DFT results

trigonal ordered Ge0.125Si0.875C (P3m1)
functional: DFT (PBE)
hole mass (harmonic mean over directions): 0.619 m_e

cubic SrTiO3 (Pm-3m), +0.75% biaxial strain in the (001) plane
functional: AM05
remark: doubtful
hole mass (harmonic mean over directions): 1.148 m_e

anatase HfO2 (I41/amd), +0.5% biaxial strain in the (001) plane
functional: vdW-DF
remark: doubtful
hole mass (harmonic mean over directions): 1.868 m_e

monoclinic In2GaYN4 (Pm)
functional: DFT-LDA
hole mass (harmonic mean over directions): 1.952 m_e

wurtzite SnC (P63mc)
functional: DFT (PBE)
hole mass (harmonic mean over directions): 0.213 m_e

8H-SiC (P6_3mc), +1.5% biaxial strain in the (0001) plane
functional: PBE+D3(BJ)
hole mass (harmonic mean over directions): 0.506 m_e
lab value: unstrained SiC (α, hexagonal, P63mc): hole mass = 1 m_e

ScGa2BN4 (Pm)
functional: DFT (PBE)
hole mass (harmonic mean over directions): 0.463 m_e

HfGeO4 (I-4m2)
functional: r2SCAN meta-GGA
hole mass (harmonic mean over directions): 3.402 m_e

tetragonal YGaN2 (P-4m2)
functional: DFT (PBE)
hole mass (harmonic mean over directions): 1.448 m_e

monoclinic TaVO5 (P2/m), at 10 GPa
functional: DFT (PBEsol)
hole mass (harmonic mean over directions): 1.766 m_e

trigonal B3PSb2 (P3m1), +2% biaxial strain in the (0001) plane, other dimensions held
functional: DFT-LDA
hole mass (harmonic mean over directions): 0.232 m_e

cubic CsMgF3 (Pm-3m), +3% uniaxial strain along [111], other dimensions held
functional: DFT (PBE)
hole mass (harmonic mean over directions): 1.481 m_e
energy relative to the unstrained cell: 5.016 meV/atom
uniaxial stress, positive in tension: 3.381 GPa